Computed values

Crystal; Case; Theory; Remark; Back-bond strength as mean ICOHP before modification, Al–Ni bonds that stay intact at surface Al bonding to 2 added N [eV]
NiAl(110) surface carrying 17.3 adsorbed nitrogen atoms per nm², with no adsorbates beforehand; cell area 0.92 nm²; r2SCAN+rVV10; "a rebuilt layer, which a real surface needn't reach; from a provisional projection; r2SCAN+rVV10's magnetism here may be an artefact"; -1.31